formula & system & method & shortest interfacial N–Ru bond, adsorbate N to surface Ru [Å] & intramolecular N–H bond length of the adsorbed species [Å] & d(N–N) in the adsorbate [Å] \\
\hline
NH₂NH on NH-precovered Ru(0001) (5.9 NH/nm²) & 1.02 nm² surface supercell & rev-vdW-DF2 & 2.13 & 1.03 & 1.45 \\